Within HSE, the (110) surface of La3NbO7 [C2221] (ending in O over O and 2 O, from the bulk band edges) is found to have an EA of 2.6 eV.

The (101) surface of BaS2O7 [P-1] (ending in O over O, from the bulk band edges) was studied in r²SCAN, where its EA equals 2.2 eV.

Within HSE, a La₂NCl₃(011) slab [Ibam, no. 72] (top layer La, then Cl, from the bulk band edges) is found to have an EA of 1.0 eV.

Within HSE, a delafossite YCuO₂(011̄2) slab [R3̄m, no. 166] (top layer O, then YCu, from the bulk band edges) is found to have an EA of 1.4 eV.

a BaBi₂O₄(201) slab [C2/m, no. 12] (top layer Bi, then O, from the bulk band edges) was studied in r2SCAN+rVV10, where its EA equals 1.5 eV.

The (0001) surface of LiMg2RuH7 [P63/mmc] (ending in 3 H over Mg, from the bulk band edges) was studied in r²SCAN, where its EA equals 2.1 eV.

Within r2SCAN+rVV10, the (-221) surface of fibrous red P [P-1] (ending in P (out of 6 P) over 3 P (out of 7 P), 4 P, 4 P (out of 7 P), 5 P (out of 6 P) and 8 P, from the bulk band edges) is found to have an EA of 4.0 eV.

The (0001) surface of SrSbAsO6 [P312] (ending in half a plane of Sr over 3 O, from the bulk band edges) was studied in HSE, where its EA equals 0.4 eV.

Within r²SCAN, a calcium nitride(101̄1) slab [R3̄c, no. 167] (top layer Ca, then N, Ca and N, from the bulk band edges) is found to have an EA of 1.8 eV.

a GdAl₂₂O₃₄(001) slab [P1̄, no. 2] (top layer half a layer of GdO₂, then 2 Al, from the bulk band edges) was studied in HSE, where its EA equals 1.9 eV.

Within HSE, a copper(I) tetracyanoborate(211) slab [P4̄3m, no. 215] (top layer N, then C (out of 3 C) and N, from the bulk band edges) is found to have an EA of 3.6 eV.

Within r²SCAN, an inverse spinel zinc orthostannate(001) slab [Imma, no. 74] (top layer Zn, then 2 O, from the bulk band edges) is found to have an EA of 4.3 eV. Experimentally, Zn2SnO4 (Fd-3m) has an electron affinity of 4.33 eV.